Simulation summary

CCoRh2Sc (#123); r2SCAN; Drude plasma energy ħΩ_p 1.73 eV; Fermi velocity v_F (rms) 2.22 ×10⁵ m/s; ρ_0λ product 38.8 ×10⁻¹⁶ Ω m²; lowest plasma frequency ω_p 1.71 eV; max. plasma freq. 1.77 eV; figure of merit ρλ along the optimal transport axis 35.7 ×10⁻¹⁶ Ω m²
NbW3 (Fm-3m); r2SCAN; average volume per atom 16.3 Å³ per atom